Calculations on tetragonal Li2AgSn2 (I41/amd) with r2SCAN yield an enthalpy of formation of -0.33 eV/atom.
Calculations on monoclinic MgSc2Te2Br4 (C2/m) with r2SCAN+rVV10 yield an energy separation between the highest and second-highest valence bands at the VBM k-point of 0.63 eV, a smallest splitting between the lowest and next conduction bands near the conduction band minimum of 0.25 eV, a closest approach in energy of the top valence band to the next lower band around the VBM of 0.49 eV, a lightest in-plane hole effective mass of 0.22 m₀ and a valence-band effective mass ratio of the heaviest to the lightest in-plane direction of 12.0.
With r2SCAN+rVV10, we obtain for orthorhombic Eu2SnCl6 (Immm) a calculated Eg^dir of 0.60 eV.
Calculations on B19 WIr with r2SCAN yield a ħω_p (r²SCAN) of 6.69 eV, a r2SCAN resistivity of a square wire of width 8 nm at room temperature of 18.3 uOhm cm, a phonon-limited resistivity at 77 K from the Ziman formula (r2SCAN) of 1.81 uOhm cm, a temperature coefficient of resistivity (TCR) due to electron-phonon scattering at room temperature, calculated with r2SCAN of 0.36 % per K, an electron transport lifetime τtr at room temperature (Drude model, r2SCAN) of 9.3 fs and a ratio of the resistivity along the least conductive direction to that along the most conductive of 1.01.
With r2SCAN, we obtain for rhombohedral Na5CN2 (R-3m) an enthalpy of formation of -0.26 eV/atom.
With r2SCAN, we obtain for orthorhombic Na2OsO4 (Cmmm) a net magnetic moment μ of 0.00 μB/atom.
Calculations on cubic Na3VTe4 (I-43m) with HSE06 yield a calculated Eg^dir of 0.82 eV.
Calculations on tetragonal ThNBr (P4/nmm) with r2SCAN+rVV10 yield an average electron effective mass of 0.69 m₀.
With r2SCAN+rVV10, we obtain for monoclinic BiSbBr2 (C2/m) a cell volume per atom of 33.8 Å3/atom.
Calculations on CaBeC (P63/mmc) with r2SCAN yield a crystal density of 2.74 g/cm³, a cohesive energy of 4.50 eV/atom and a DOS(EF) of 0.099 per eV per atom.
With r2SCAN, we obtain for monoclinic AlVO4 (Cc) a net magnetic moment μ of 0.00 μB/atom.
With r2SCAN, we obtain for orthorhombic MgPdSn (Pnma) a net magnetic moment μ of 0.00 μB/atom.